When orthorhombic antiperovskite Sr$_3$SiO (+4.5% shear deformation between [010] and [001]) is calculated with PET-OMAD-S (machine-learned potential), the ΔE vs. the undeformed cell is 5.530 meV per atom and the tangential stress is 1.553 GPa. When Zn$_3$Cd$_2$STe$_4$ (R3m) (+6.75% shear deformation between [1$\bar{1}$00] and [11$\bar{2}$0]) is calculated with MACE-MPA-0 (machine-learned potential), the ΔE vs. the undeformed cell is 5.516 meV per atom and the tangential stress is 0.852 GPa. When Zn$_3$Au$_2$Sc$_2$ (C2/m) (under biaxial strain of -1.2% in the (100) plane) is calculated with PET-OMAD-S (machine-learned potential), the ΔE vs. the undeformed cell is 2.149 meV per atom and the mean in-plane stress σ$_∥$ (positive = tensile) is -1.704 GPa. We ran PET-OMAD-S (machine-learned potential) on Ru$_6$Ti$_5$ (Immm) (under biaxial strain of +2% in the (100) plane) and found that its ΔE vs. the undeformed cell is 9.250 meV per atom and its mean in-plane stress σ$_∥$ (positive = tensile) is 4.993 GPa. We ran DFT-PBEsol on SnGaYSi (P4/mmm) (under biaxial strain of +1% in the (110) plane) and found that its ΔE vs. the undeformed cell is 1.699 meV per atom and its mean in-plane stress σ$_∥$ (positive = tensile) is 1.365 GPa. We ran DFT-PBEsol on Sn$_2$SrSe$_3$ (Immm) (uniaxial [010] strain of -1.2%) and found that its ΔE vs. the undeformed cell is 1.851 meV per atom and its uniaxial stress σ (positive in tension) is -1.693 GPa. When SnHgCuAgTe$_4$ (I$\bar{4}$) (uniaxial [100] strain of -3%) is calculated with BEEF-vdW, the ΔE vs. the undeformed cell is 2.202 meV per atom and the uniaxial stress σ (positive in tension) is -0.647 GPa. We ran MACE-MPA-0 (machine-learned potential) on CuNa$_5$O$_2$Te (P4/mmm) (+2.4% shear deformation between [100] and [001]) and found that its ΔE vs. the undeformed cell is 0.433 meV per atom and its tangential stress is 0.265 GPa. We ran r²SCAN-L on CaAl2As2 (R-3m) (+1.8% shear strain between [1-100] and [11-20]) and found that its ΔE vs. the undeformed cell is 1.451 meV per atom and its tangential stress is 0.889 GPa. We ran PET-MAD-S 1.6+D3(BJ) (machine-learned potential) on VIn$_3$O$_7$ (R3m) (under biaxial strain of +2% in the (0001) plane) and found that its ΔE vs. the undeformed cell is 2.579 meV per atom and its mean in-plane stress σ$_∥$ (positive = tensile) is 1.449 GPa. We ran DFT (r2SCAN) on NaYCo4O8 (F-43m) (-1% biaxial strain in the (001) plane) and found that its ΔE vs. the undeformed cell is 0.602 meV per atom and its mean in-plane stress σ$_∥$ (positive = tensile) is -0.891 GPa. When Mn$_2$LaGeSi (I4mm) (under biaxial strain of +1% in the (001) plane) is calculated with PET-OMat-S (machine-learned potential), the ΔE vs. the undeformed cell is 1.549 meV per atom and the mean in-plane stress σ$_∥$ (positive = tensile) is 1.358 GPa. When LiO$_2$Br (P4$_2$/ncm) (+2.4% equibiaxial strain in (001), other strain components zero) is calculated with rev-vdW-DF2, the ΔE vs. the undeformed cell is 2.615 meV per atom and the mean in-plane stress σ$_∥$ (positive = tensile) is 1.526 GPa. We ran DFT-PBEsol on Nb5V2 (I4/mmm) (-3.6% biaxial strain in the (001) plane, other dimensions held) and found that its ΔE vs. the undeformed cell is 60.33 meV per atom and its mean in-plane stress σ$_∥$ (positive = tensile) is -17.32 GPa. We ran PET-OMat-S (machine-learned potential) on Nb3Si2 (P4/mbm) (-1% biaxial strain in the (110) plane) and found that its ΔE vs. the undeformed cell is 3.297 meV per atom and its mean in-plane stress σ$_∥$ (positive = tensile) is -3.331 GPa. We ran MACE-MPA-0 (machine-learned potential) on Ni$_3$Pd$_2$Co$_2$ (Cm) (+3% shear deformation between [010] and [100]) and found that its ΔE vs. the undeformed cell is 4.127 meV per atom and its tangential stress is 3.556 GPa. When Zn$_5$Au (P2$_1$/m) (-2.25% equibiaxial strain in (010), other strain components zero) is calculated with PET-OMat-S (machine-learned potential), the ΔE vs. the undeformed cell is 7.826 meV per atom and the mean in-plane stress σ$_∥$ (positive = tensile) is -3.781 GPa. We ran DFT (r2SCAN) on In$_2$PdMg$_5$ (I4/mmm) (under biaxial strain of +1% in the (001) plane) and found that its ΔE vs. the undeformed cell is 1.197 meV per atom and its mean in-plane stress σ$_∥$ (positive = tensile) is 0.945 GPa. When P3Cl14Br (I4/m) (-3% uniaxial strain along [110], other dimensions held) is calculated with DFT-PBEsol, the ΔE vs. the undeformed cell is 1.248 meV per atom and the uniaxial stress σ (positive in tension) is -0.425 GPa. When GaIn$_4$P$_3$As$_2$ (Imm2) (under biaxial strain of +1% in the (001) plane) is calculated with DFT (r2SCAN), the ΔE vs. the undeformed cell is 1.455 meV per atom and the mean in-plane stress σ$_∥$ (positive = tensile) is 0.919 GPa. We ran PBEsol+D3(BJ) on Mg2SeS (P-4m2) (-2% uniaxial strain along [100]) and found that its ΔE vs. the undeformed cell is 1.449 meV per atom and its uniaxial stress σ (positive in tension) is -0.942 GPa. When Cu$_2$Ga$_2$Sr$_3$O$_5$Se$_2$ (I4/mmm) (+1% [100] uniaxial strain, lateral dimensions fixed) is calculated with DFT-PBEsol, the ΔE vs. the undeformed cell is 0.599 meV per atom and the uniaxial stress σ (positive in tension) is 1.512 GPa. When Cu$_4$CoNb (F$\bar{4}$3m) (under biaxial strain of -1.5% in the (001) plane) is calculated with r²SCAN+rVV10, the ΔE vs. the undeformed cell is 6.213 meV per atom and the mean in-plane stress σ$_∥$ (positive = tensile) is -5.607 GPa. When Pb$_5$In$_7$ (Pmm2) (under biaxial strain of +2.25% in the (001) plane) is calculated with DFT-PBEsol (remark: doubtful), the ΔE vs. the undeformed cell is 3.044 meV per atom.